Calculated properties

Calculations on a (100)-oriented Sr2MnO3Cl surface (P4/nmm) (5.8 Å thick layer) with HSE06 yield an ionization potential (IP) of 4.38 eV.
Calculations on the (11-20) surface plane of RbScHgBr6 (rubidium scandium mercury bromide) (P312) (7.1 Å thick layer) with HSEsol yield an ionization potential (IP) of 7.89 eV.